Simulation summary

| crystal | symmetry | system | functional | remark | result |
|---|---|---|---|---|---|
| SrLa2ZrO6 | R3 | neutral La vacancy (site 1 of 2), 70-atom cell | r2SCAN meta-GGA | - | mean radial shift ⟨Δr⟩ of the defect's first neighbours (negative if inward) 0.425 Å; largest host-atom relaxation distance 0.450 Å |
| MnRaTeO6 | P312, no. 149 | neutral vacancy on the O sublattice, 27-atom supercell | r2SCAN+rVV10 | - | total spin magnetic moment of the cell 9 μB |
| BaAgAlH6 | F-43m | Cd substituting for Al, 1 in 4 | PET-OMat-S (machine-learned potential) | - | substitution energy E_sub 1.2 eV |
| Ga4CdSb4S | R3m, no. 160 | - | HSE06 hybrid DFT | - | formation energy per atom -0.3 eV atom⁻¹ |
| In2Pd | I4/mcm, no. 140 | (100) facet, d_slab = 6.5 Å | BLYP | doubtful | N(E) within ~0.2 eV of E_F 0.465 states/eV per atom |
| NbTaHf2C4 | R-3m, no. 166 | neutral C self-interstitial, 32-atom supercell | GGA-PBEsol | - | N(E) within ~0.4 eV of E_F 0.268 states/eV per atom |
| Y3CuAl5 | - | (10-10) film, about 12 Å thick (on the ordered crystal's own axes), with La for the outermost Y | HSE06 hybrid DFT | - | computed E_gap 0.0 eV |
| BiLuO4 | P2/c, no. 13 | (010) facet, d_slab = 10.8 Å | GGA-PBEsol | doubtful: the cells may differ in a second way, such as a distortion that only some of them made, so their differences needn't come from the stated change | surface formation energy 1.3 J m-2 |